First-principles data

DFT-r2SCAN predicts that ScMgAuAl (F-43m) has a D(EF) of 0.31 per eV per atom.
r2SCAN+U gives Tl2Co3ScF12 (C2/m) a D(EF) of 0.47 per eV per atom.
DFT-r2SCAN gives Y2BiTeO8 (Cmmm) a D(EF) of 0.14 per eV per atom.
DFT-r2SCAN predicts that YFe (Pnma) has a D(EF) of 0.76 per eV per atom.